Calculated properties

[LAK + Landauer transport] Sn solutes at the symmetric Σ3 (111)[11̄0] tilt boundary in bcc W, substitutional at W site, 2.87 solute atoms/nm² (remark: the same calculation in r2SCAN missed its lab check on pure metals' clean boundaries; may not be converged): specific resistance added to the clean boundary's = 0.28 fΩ m², specific resistance = 1.95 fΩ m², mean electron reflection probability = 59.0 %, Landauer conductance per area = 0.3022 ×10¹⁵ S/m²